Calculated properties

PET-OMAD-S+D3(BJ) (machine-learned potential) gives tetragonal scheelite BiVO4 (-1.5% biaxial strain in the (110) plane) an energy difference ΔE with respect to the unstrained lattice of 3.505 meV atom⁻¹ and an average in-plane stress (σxx + σyy)/2 (tensile > 0) of -3.051 GPa. DFT (PBEsol) gives B2NP [P-4m2] (+1.2% biaxial strain in the (110) plane) an energy difference ΔE with respect to the unstrained lattice of 4.023 meV atom⁻¹ and an average in-plane stress (σxx + σyy)/2 (tensile > 0) of 6.290 GPa. DFT (PBEsol) predicts that chalcopyrite CuInTe2 (-3% uniaxial strain along [100]) has an energy difference ΔE with respect to the unstrained lattice of 2.846 meV atom⁻¹ and a stress along the uniaxial loading direction (positive for tension) of -0.986 GPa. PET-OMAD-S (machine-learned potential) gives KHS [P21/m] (-2.4% biaxial strain in the (001) plane) an energy difference ΔE with respect to the unstrained lattice of 3.483 meV atom⁻¹ and an average in-plane stress (σxx + σyy)/2 (tensile > 0) of -1.120 GPa. rigid-ion Morse (force field) gives CaZn7O8 [P3m1] (+2.25% biaxial strain in the (10-10) plane) an energy difference ΔE with respect to the unstrained lattice of 4.551 meV atom⁻¹ and an average in-plane stress (σxx + σyy)/2 (tensile > 0) of 2.672 GPa. PET-OMat-S (machine-learned potential) gives La3Y3InGa2Ge3 [C2] (+1.5% biaxial strain in the (001) plane) an energy difference ΔE with respect to the unstrained lattice of 4.677 meV atom⁻¹ and an average in-plane stress (σxx + σyy)/2 (tensile > 0) of 1.818 GPa. rev-vdW-DF2 gives TlTeS [P1] (+2.25% biaxial strain in the (001) plane) an energy difference ΔE with respect to the unstrained lattice of 2.429 meV atom⁻¹ and an average in-plane stress (σxx + σyy)/2 (tensile > 0) of 0.528 GPa. SevenNet-0 (machine-learned potential) gives Co6Zn3Si2Ge [Cmmm] (-1% biaxial strain in the (001) plane) an energy difference ΔE with respect to the unstrained lattice of 0.898 meV atom⁻¹ and an average in-plane stress (σxx + σyy)/2 (tensile > 0) of -1.223 GPa. DFT (r2SCAN) gives Al2AsSb [P3m1] (+1% biaxial strain in the (0001) plane, other dimensions held) an energy difference ΔE with respect to the unstrained lattice of 2.501 meV atom⁻¹ and an average in-plane stress (σxx + σyy)/2 (tensile > 0) of 1.511 GPa. PET-OMat-S (machine-learned potential) predicts that Ta2Se3 [P21/m] (-3% biaxial strain in the (010) plane) has an energy difference ΔE with respect to the unstrained lattice of 18.41 meV atom⁻¹ and an average in-plane stress (σxx + σyy)/2 (tensile > 0) of -4.976 GPa. DFT (r2SCAN) gives Y2AlN3 [Immm] (+1.6% biaxial strain in the (010) plane) an energy difference ΔE with respect to the unstrained lattice of 7.461 meV atom⁻¹ and an average in-plane stress (σxx + σyy)/2 (tensile > 0) of 5.562 GPa. DFT (LDA) predicts that CsRbNaAlH6 [F-43m] (-0.5% biaxial strain in the (001) plane) has an energy difference ΔE with respect to the unstrained lattice of 0.137 meV atom⁻¹ and an average in-plane stress (σxx + σyy)/2 (tensile > 0) of -0.328 GPa.